{"compound": "CsRh2As2 (101) surface", "space_group": "I4/mmm", "system": "3.8-Å-thick slab", "method": "LDA", "remark": "doubtful", "density of states within about 0.2 eV of the Fermi level [states/eV per atom]": 1.021}
{"compound": "HfZr2Zn3 (110) surface", "space_group": "P4/mmm", "system": "9.3-Å-thick slab", "method": "PBEsol", "density of states within about 0.2 eV of the Fermi level [states/eV per atom]": 0.950}
{"compound": "Nb2Mo", "space_group": "I4/mmm", "system": "(001) surface, 14.6 Å film", "method": "WC", "density of states within about 0.2 eV of the Fermi level [states/eV per atom]": 1.041}
{"compound": "Mg4IrPdIn2", "space_group": "P-6m2", "system": "(11-20) surface, 4.6 Å film", "method": "r2SCAN", "density of states within about 0.2 eV of the Fermi level [states/eV per atom]": 0.457}
{"compound": "MoRh2Co", "space_group": "I4/mmm", "system": "(100) surface, 5.6 Å film", "method": "LDA", "density of states within about 0.2 eV of the Fermi level [states/eV per atom]": 1.809, "spin polarisation near the Fermi level [%]": -24.44, "largest spin moment on one atom [μB]": 1.549}
{"compound": "Au8Ag3", "system": "(100) film, about 13 Å thick ({510} on the underlying cubic axes)", "method": "PBEsol", "density of states within about 0.2 eV of the Fermi level [states/eV per atom]": 0.275}
{"compound": "L21 TiCo2Al (110) surface", "system": "8.1-Å-thick slab", "method": "r2SCAN", "density of states within about 0.2 eV of the Fermi level [states/eV per atom]": 0.436, "spin polarisation near the Fermi level [%]": 9.11, "largest spin moment on one atom [μB]": 1.214}
{"compound": "Hf3Pd2NiGaAl2 (010) surface", "space_group": "Amm2", "system": "6.1-Å-thick slab", "method": "r2SCAN", "density of states within about 0.2 eV of the Fermi level [states/eV per atom]": 0.791}
{"compound": "YRhGe (110) surface", "space_group": "Pnma", "system": "9.1-Å-thick slab", "method": "HSE06", "remark": "doubtful: the cells may differ in a second way, such as a distortion that only some of them made, so their differences needn't come from the stated change", "density of states within about 0.2 eV of the Fermi level [states/eV per atom]": 0.474}
{"compound": "Ti2Ta", "system": "(10-11) thin film, ca. 9 Å thick", "method": "PBEsol", "density of states within about 0.2 eV of the Fermi level [states/eV per atom]": 1.847}
{"compound": "TiNb2C (10-10) surface", "space_group": "P6_3/mmc", "system": "10.6-Å-thick slab", "method": "r2SCAN+SOC", "density of states within about 0.2 eV of the Fermi level [states/eV per atom]": 1.058}
{"compound": "Hf4CoBi2", "space_group": "I4/mcm", "system": "(100) surface, 10.9 Å film", "method": "PBEsol", "density of states within about 0.2 eV of the Fermi level [states/eV per atom]": 0.997}
{"compound": "BaIrRh2In4", "space_group": "R-3m", "method": "r2SCAN", "density of states within about 0.2 eV of the Fermi level [states/eV per atom]": 0.513}
{"compound": "NbTi2C3 (10-10) surface", "space_group": "P-3m1", "system": "10.7-Å-thick slab", "method": "r2SCAN+SOC", "density of states within about 0.2 eV of the Fermi level [states/eV per atom]": 0.255}
{"compound": "SrPt2InSb (010) surface", "space_group": "P2_1/m", "system": "4.5-Å-thick slab", "method": "TM", "density of states within about 0.2 eV of the Fermi level [states/eV per atom]": 0.468}
{"compound": "SrCu2Sn (11-20) surface", "space_group": "R-3m", "system": "8.9-Å-thick slab", "method": "r2SCAN", "density of states within about 0.2 eV of the Fermi level [states/eV per atom]": 0.317}
{"compound": "Mg5AgSn4", "space_group": "P4/mmm", "system": "(110) surface, 4.7 Å film", "method": "WC", "remark": "doubtful", "density of states within about 0.2 eV of the Fermi level [states/eV per atom]": 0.331}
{"compound": "Y2CuSe (100) surface", "space_group": "Cmcm", "system": "3.9-Å-thick slab", "method": "PBEsol", "density of states within about 0.2 eV of the Fermi level [states/eV per atom]": 1.072}
{"compound": "Ti2Au2C (11-20) surface", "space_group": "R-3m", "system": "10.6-Å-thick slab", "method": "HISS", "density of states within about 0.2 eV of the Fermi level [states/eV per atom]": 0.477}
{"compound": "W2Cr (001) surface", "space_group": "I4/mmm", "system": "13.7-Å-thick slab", "method": "PBEsol", "density of states within about 0.2 eV of the Fermi level [states/eV per atom]": 0.893}
{"compound": "Ir2ZnAl (110) surface", "space_group": "Fm-3m", "system": "12.7-Å-thick slab", "method": "LDA", "remark": "doubtful", "density of states within about 0.2 eV of the Fermi level [states/eV per atom]": 0.569}
{"compound": "Ta5Ru", "space_group": "P4/mmm", "method": "r2SCAN", "density of states within about 0.2 eV of the Fermi level [states/eV per atom]": 0.693}
{"compound": "YbAuSb", "space_group": "P63mc", "system": "(10-10) surface, 4.0 Å film", "method": "r2SCAN", "remark": "doubtful: the average over energy may be far from the value at the Fermi level itself, and can even change the other way", "density of states within about 0.2 eV of the Fermi level [states/eV per atom]": 1.065}
{"compound": "Y2PtIn", "system": "(110) thin film, roughly 10 angstroms thick, using the ordered phase's crystallographic axes, outermost indium atoms replaced by gallium", "method": "MVS", "density of states within about 0.2 eV of the Fermi level [states/eV per atom]": 0.544}